Calculated properties

According to HSE, Si substituting for C in a sheet of Nb2CSe2 (1 in 9) (remark: doubtful: the cells may differ in a second way, such as a distortion that only some of them made, so their differences needn't come from the stated change) has a substitution energy of 1.62 eV. At the GGA-PBEsol level, orthorhombic PdAu5In2 [Pbam] shows a ΔE_f of -0.20 eV atom⁻¹. At the rev-vdW-DF2 level, monoclinic Zr5NbC6 [C2/m] shows a DOS within ~0.4 eV of E_F of 0.224 states/eV per atom. At the HISS level, YScO4 [Cm] shows a calculated minimum direct band gap of 6.505 eV. At the r²SCAN level, a neutral La interstitial in LaRuCoB2 [I-4m2] (25-atom cell) shows a largest displacement of a host atom of 0.740 Å. According to r²SCAN, the (010) surface of monoclinic Hf2NiSi2 [C2/m] (film thickness 3.8 Å) has a WF of 4.35 eV. According to GGA-PBEsol, the (100) surface of orthorhombic Ta3Pd [Cmmm] (film thickness 10.3 Å) has a WF of 4.13 eV. According to HSE, the (101) surface of tetragonal rutile vanadium(IV) oxide (film thickness 9.5 Å) has a largest on-site spin moment of 1.296 μ_B.